First-principles data

rMS-RPBEl gives substitutional Sc on the Y site (Sc_Y) in YInGeS4 [P21, monoclinic] (site fraction 1/4) (remark: doubtful: it includes the strain energy of another functional's geometry) a substitution energy of 0.9 eV.
MACE-MPA-0 (machine-learned potential) predicts that substitutional Ag on the Mg site (Ag_Mg) (12-fold site) in anticotunnite Mg2Si (site fraction 1/16) has a substitution energy of -0.1 eV.
r2SCAN predicts that substitutional Sb on the Ca site (Sb_Ca) in sodalite-type Ca4Al6O13 (site fraction 1/8) has a substitution energy of 6.7 eV.
PBEsol gives substitutional Zn on the Pd site (Zn_Pd) in PdNi3GeSi3 [R3, rhombohedral] (site fraction 1/4) a substitution energy of 2.1 eV.
TM gives substitutional Au on the Pt site (Au_Pt) (site 2 of 2) in NbPt3 [Pmmn, orthorhombic] (site fraction 1/24) (remark: doubtful: it includes the strain energy of another functional's geometry) a substitution energy of 0.8 eV.
PET-OMat-S (machine-learned potential) predicts that substitutional Pd on the Pt site (Pd_Pt) in BaPtGe3 [I4mm, tetragonal] (site fraction 1/5) has a substitution energy of 0.4 eV.
optPBE-vdW predicts that substitutional Au on the Pd site (Au_Pd) (next to 2 Ga, 2 In and 7 Pd) in Pd8InGa2 [Immm, orthorhombic] (site fraction 1/24) (remark: doubtful: it includes the strain energy of another functional's geometry) has a substitution energy of 0.1 eV.
PBEsol predicts that substitutional Pd on the Au site (Pd_Au) (10-fold site) in Au2Cu2Sn [I4mm, tetragonal] (site fraction 1/10) has a substitution energy of -0.3 eV.
SevenNet-l3i5 (machine-learned potential) gives substitutional Se on the S site (Se_S) (site 1 of 2) in Ba2CaB2S6 [C2/m, monoclinic] (site fraction 1/18) a substitution energy of 0.4 eV.
PBEsol gives substitutional Ga on the Hg site (Ga_Hg) (site 2 of 2) in ordered Cd0.25Hg0.75Te [P-4m2, tetragonal] (site fraction 1/12) a substitution energy of 0.2 eV.
HSE06 gives substitutional Sr on the Cs site (Sr_Cs) in Cs2HfBrI5 [I4mm, tetragonal] (site fraction 1/8) (remark: doubtful: it includes the strain energy of another functional's geometry) a substitution energy of 1.0 eV.
r2SCAN+rVV10 gives substitutional Ta on the Fe site (Ta_Fe) (12-fold site) in Fe3Al2Si3 [P-1, triclinic] (site fraction 1/12) (remark: doubtful) a substitution energy of 2.9 eV.
r2SCAN predicts that Na substituting for Si (site 2 of 2) in Pd2Si [P31m] (1 in 9) has a substitution energy of 1.6 eV.
r2SCAN predicts that substitutional Sc on the Nb site (Sc_Nb) in η-Nb3Cr3C (site fraction 1/12) has a substitution energy of 0.6 eV.
PET-OMat-S (machine-learned potential) gives Se substituting for Sn in Cu2SnTe3 [Cm] (1 in 5) a substitution energy of 1.1 eV.
r2SCAN gives substitutional W on the Cu site (W_Cu) in 3R β-CuCNS (site fraction 1/8) a substitution energy of 4.3 eV.
PBEsol gives substitutional Ga on the Al site (Ga_Al) in ScAl2Si [P4/mmm, tetragonal] (site fraction 1/16) a substitution energy of -0.1 eV.
PBEsol gives Ge substituting for Sb (site 2 of 3) in Ga5Al2P4Sb3 [Cm] (1 in 9) a substitution energy of 0.1 eV.
optB88-vdW gives substitutional Zn on the Hg site (Zn_Hg) in HgGeSe [P3m1, trigonal] (site fraction 1/9) (remark: doubtful: it includes the strain energy of another functional's geometry) a substitution energy of 0.4 eV.
SevenNet-l3i5 (machine-learned potential) gives substitutional Sb on the P site (Sb_P) in Tl3PO4 [P63, hexagonal] (site fraction 1/4) a substitution energy of 4.6 eV.
SevenNet-0 (machine-learned potential) gives substitutional Cd on the Al site (Cd_Al) (site 2 of 3) in La2PtCu3Al4 [P-4m2, tetragonal] (site fraction 1/16) a substitution energy of 0.7 eV.
r2SCAN+D3(BJ) gives substitutional Ca on the Rb site (Ca_Rb) in CsRb2MgBr5 [Immm, orthorhombic] (site fraction 1/8) (remark: doubtful) a substitution energy of 1.7 eV.
r2SCAN predicts that substitutional Zn on the Mg site (Zn_Mg) in MgPb2SnS4 [P-1, triclinic] (site fraction 1/4) (remark: doubtful: the cells may differ in a second way, such as a distortion that only some of them made, so their differences needn't come from the stated change) has a substitution energy of 1.7 eV.
PET-OMAD-S (machine-learned potential) gives substitutional Zn on the Cu site (Zn_Cu) (5-fold site) in Sr2Cu3InSn4 [P-4m2, tetragonal] (site fraction 1/12) a substitution energy of 0.0 eV.
PET-OMat-S+D3(BJ) (machine-learned potential) gives substitutional As on the Te site (As_Te) in Rb2ZnTe2 [Ibam, orthorhombic] (site fraction 1/12) a substitution energy of 1.8 eV.
PBEsol gives substitutional In on the Hg site (In_Hg) (site 1 of 2) in CuHg2GaS4 [I-4, tetragonal] (site fraction 1/8) a substitution energy of -0.1 eV.
rev-vdW-DF2 predicts that substitutional P on the Se site (P_Se) in ordered WS1.5Se0.5 [P3m1, trigonal] (site fraction 1/4) has a substitution energy of 1.2 eV.
PBEsol predicts that substitutional Sn on the In site (Sn_In) in Mg2RuIn [P63/mmc, hexagonal] (site fraction 1/8) has a substitution energy of -0.5 eV.
HSE06 gives substitutional Si on the In site (Si_In) in InAsS [P21/m, monoclinic] (site fraction 1/8) (remark: doubtful: it includes the strain energy of another functional's geometry) a substitution energy of 1.5 eV.
HSE06 predicts that Rh substituting for Ta in LaTaO4 [Cmc21] (1 in 4) (remark: doubtful: it includes the strain energy of another functional's geometry) has a substitution energy of 9.4 eV.
rVV10 predicts that substitutional Br on the S site (Br_S) (site 4 of 5) in ordered GaTe0.375S0.625 [P1, triclinic] (site fraction 1/10) (remark: doubtful) has a substitution energy of 0.7 eV.
r2SCAN predicts that Zn substituting for Mg in MgSc2CSn [P2/m] (1 in 6) has a substitution energy of 0.7 eV.